DFT results

According to AM05, monoclinic Ti₃Cu₂Al₄ intermetallic (C2/m) (remark: doubtful: it includes the strain energy of another functional's geometry) has a heat of formation of -0.35 eV per atom. At the BLYP level, a (10-10)-oriented surface of rhombohedral K₅CuSb₂ (potassium copper antimonide) (R-3m) (film thickness 6.8 Å) (remark: doubtful: it includes the strain energy of another functional's geometry) shows a surface energy per unit area of 0.45 J/m^2.